Crystal & Space group & System & Method & Remark & Result \\
\hline
Pd6InSb & P-6m2 & lead-on-indium substitution, 1 in 6 & BEEF-vdW & - & density of states within about 0.4 eV of the Fermi energy 0.451 states/eV per atom \\
LaY5As6 & C2/m & - & HSE06 & - & density of states within about 0.4 eV of the Fermi energy 0.063 states/eV per atom \\
La5Ag4Cu & P4/mmm & - & r2SCAN & - & density of states within about 0.4 eV of the Fermi energy 0.967 states/eV per atom \\
V7Al & R-3m & Zn substituting for Al, 1 in 4 & HSE12s & - & density of states within about 0.4 eV of the Fermi energy 0.893 states/eV per atom \\
ZrNi2Si2 & I4/mmm & Co substituting for Ni, 1 in 10 & HSE06 & - & density of states within about 0.4 eV of the Fermi energy 0.355 states/eV per atom; spin polarization near the Fermi level -8.20 %; total spin magnetic moment of the cell 2.8 Bohr magnetons; maximum local spin moment 1.576 Bohr magnetons \\
TaPt2SSe5 & P3m1 & arsenic-on-sulfur substitution, 1 in 4 & r2SCAN+SOC & - & density of states within about 0.4 eV of the Fermi energy 0.268 states/eV per atom \\
PtPd9Ag2 & P4/mmm & neutral silver vacancy defect, 24-atom cell & vdW-DF3-opt1 & - & density of states within about 0.4 eV of the Fermi energy 1.418 states/eV per atom \\
Ca2Ir2O7 & I41/amd & - & SCAN+rVV10 & - & density of states within about 0.4 eV of the Fermi energy 0.676 states/eV per atom \\
TiTaCN & R3m & B substituting for C, 1 in 7 & r2SCAN & - & density of states within about 0.4 eV of the Fermi energy 0.315 states/eV per atom \\
SrMgCu2Si2 & P-3m1 & silver-on-magnesium substitution, 1 in 4 & r2SCAN & - & density of states within about 0.4 eV of the Fermi energy 0.391 states/eV per atom \\
Zr2RhNiCu2In2 & P-4m2 & neutral nickel-on-copper antisite (site 1 of 2), 32-atom cell & AM05 & - & density of states within about 0.4 eV of the Fermi energy 0.599 states/eV per atom \\
ScHfPtPd & F-43m & - & AM05 & - & density of states within about 0.4 eV of the Fermi energy 0.855 states/eV per atom \\
MgIn2 & I4/mmm & - & MS2 & - & density of states within about 0.4 eV of the Fermi energy 0.427 states/eV per atom \\
V7Rh & I4/mmm & chromium-on-vanadium substitution (next to 1 Rh and 13 V), 1 in 28 & r2SCAN+rVV10 & - & density of states within about 0.4 eV of the Fermi energy 0.911 states/eV per atom \\
TaMo3Se8 & P-6m2 & - & vdW-DF-C09 & - & density of states within about 0.4 eV of the Fermi energy 0.209 states/eV per atom \\
B8 AlAs & - & - & PBEsol & - & density of states within about 0.4 eV of the Fermi energy 0.224 states/eV per atom \\
Nb2Pd9Zn & P4/mmm & neutral palladium vacancy defect (site 2 of 4), 24-atom cell & r2SCAN & doubtful: the average over energy may be far from the value at the Fermi level itself, and can even change the other way & density of states within about 0.4 eV of the Fermi energy 0.484 states/eV per atom \\
Ca2Pt4ZnSi3 & P-4m2 & - & r2SCAN & - & density of states within about 0.4 eV of the Fermi energy 0.484 states/eV per atom \\
Sc3Ru2Pt & P-3m1 & silver-on-platinum substitution, 1 in 6 & HISS & - & density of states within about 0.4 eV of the Fermi energy 0.320 states/eV per atom \\
La5Sb3 & P63/mcm & gallium-on-antimony substitution, 1 in 12 & WC & - & density of states within about 0.4 eV of the Fermi energy 1.062 states/eV per atom \\
Ni6In2Sn3Sb & Pmm2 & - & HSE06 & - & density of states within about 0.4 eV of the Fermi energy 0.393 states/eV per atom \\
Y3ZrO & Pm-3m & neutral Y interstitial, 40-atom cell & r2SCAN & - & density of states within about 0.4 eV of the Fermi energy 0.995 states/eV per atom \\
WRh3 & P63/mmc & tantalum-on-tungsten substitution, 1 in 6 & HSE06 & - & density of states within about 0.4 eV of the Fermi energy 0.520 states/eV per atom \\
TaCrMo4C4 & P2/m & - & r2SCAN & - & density of states within about 0.4 eV of the Fermi energy 0.556 states/eV per atom; spin polarization near the Fermi level 11.89 %; Voigt–Reuss–Hill shear modulus 74.45 GPa; Young's modulus E in the Hill approximation 205.0 GPa; maximum local spin moment 2.133 Bohr magnetons; energy of mixing ΔE_mix (reference states: TaMo2C2 and CrMo2C2, both in space group R-3m) 15.89 meV/atom \\
Y3Zn2Al3 & Cmcm & neutral aluminum-on-yttrium antisite (next to 5 Al, 6 Y and 4 Zn), 48-atom cell & HSE12 & - & density of states within about 0.4 eV of the Fermi energy 0.430 states/eV per atom \\
YPtPdIn & F-43m & zinc-on-platinum substitution, 1 in 8 & r2SCAN+SOC & - & density of states within about 0.4 eV of the Fermi energy 0.453 states/eV per atom \\
NbRh2Zn & I4/mmm & - & SG4 & - & density of states within about 0.4 eV of the Fermi energy 0.390 states/eV per atom \\
ZrFe3B2 & P6/mmm & N substituting for B, 1 in 12 & HSEsol & - & density of states within about 0.4 eV of the Fermi energy 0.441 states/eV per atom; spin polarization near the Fermi level -1.36 %; total spin magnetic moment of the cell 44.13 Bohr magnetons; maximum local spin moment 2.631 Bohr magnetons \\
Pt3TaTeSe7 & - & isolated sheet & PBEsol & - & density of states within about 0.4 eV of the Fermi energy 0.409 states/eV per atom \\
Zr2WMoS8 & Pm & tantalum-on-zirconium substitution (site 2 of 2), 1 in 8 & r2SCAN & - & density of states within about 0.4 eV of the Fermi energy 0.509 states/eV per atom \\
YPtAs & P63/mmc & lanthanum-on-yttrium substitution (site 1 of 2), 1 in 12 & PBEsol & - & density of states within about 0.4 eV of the Fermi energy 0.284 states/eV per atom \\
LaCu10In & Pmmm & palladium-on-copper substitution (site 3 of 5), 1 in 20 & r2SCAN & - & density of states within about 0.4 eV of the Fermi energy 0.389 states/eV per atom \\